Simulation summary

MgHg₂Te₃ (space group Cc) by r²SCAN+rVV10 => surface area fraction of the dominant form on the equilibrium crystal shape 33 %
Zr2NbC3 (space group Pnma) by r²SCAN (remark: 100% if the elements aren't told apart) => surface area fraction of the dominant form on the equilibrium crystal shape 67 %
La₅Te₄I (space group I4/m) by r²SCAN+rVV10 (remark: 72% if the elements aren't told apart) => surface area fraction of the dominant form on the equilibrium crystal shape 41 %
Hf₃CN₂ (space group Immm) by r²SCAN (remark: 91% if the elements aren't told apart) => surface area fraction of the dominant form on the equilibrium crystal shape 57 %
Mn5Fe (space group C2/m) by r²SCAN (remark: 39% if the elements aren't told apart) => surface area fraction of the dominant form on the equilibrium crystal shape 21 %
TaV₅C₃ (space group C2/m) by r²SCAN (remark: 32% if the elements aren't told apart) => surface area fraction of the dominant form on the equilibrium crystal shape 19 %
Sc₅Bi₄Te (space group I4/m) by r²SCAN+rVV10 (remark: 100% if the elements aren't told apart) => surface area fraction of the dominant form on the equilibrium crystal shape 67 %
InGa₂Sb₃ (space group Cc) by r²SCAN+rVV10 => surface area fraction of the dominant form on the equilibrium crystal shape 27 %
Co₃Pt₇ (space group C2/m) by r²SCAN (remark: 74% if the elements aren't told apart) => surface area fraction of the dominant form on the equilibrium crystal shape 41 %
In₂BiSb (space group I4̄2d) by r²SCAN+rVV10 (remark: 81% if the elements aren't told apart) => surface area fraction of the dominant form on the equilibrium crystal shape 53 %
Zn3TeSe2 (space group Cc) by r²SCAN+rVV10 => surface area fraction of the dominant form on the equilibrium crystal shape 32 %, equilibrium crystal shape (ECS) sphericity Ψ 0.904
Tb₄P₃S (space group I4/mmm) by r²SCAN+rVV10 (remark: 100% if the elements aren't told apart) => surface area fraction of the dominant form on the equilibrium crystal shape 67 %
Co₄Si (space group P1̄) by r²SCAN (remark: 39% if the elements aren't told apart) => surface area fraction of the dominant form on the equilibrium crystal shape 25 %
Fe₆CoSi (space group R3m) by r²SCAN+rVV10 (remark: 34% if the elements aren't told apart) => surface area fraction of the dominant form on the equilibrium crystal shape 20 %
Ca₂Ga₃Si (space group Pmm2) by r²SCAN+rVV10 (remark: 69% if the elements aren't told apart) => surface area fraction of the dominant form on the equilibrium crystal shape 51 %
Cu₂HgSnTe₂Se₂ (space group C2) by r²SCAN+rVV10 (remark: 29% if the elements aren't told apart) => surface area fraction of the dominant form on the equilibrium crystal shape 18 %